Formula	Symmetry	Functional	Elastic Debye temperature θD [K]
orthorhombic SnSi5	Cmc21	GFN1-xTB (tight binding)	364.4
orthorhombic In6AsSb5	Pmm2	PBEsol	197.6
BaMgS2	Pmmn	vdW-DF3-opt1	305.6
tetragonal ZrRuAuZn	I-4m2	PBEsol	289.1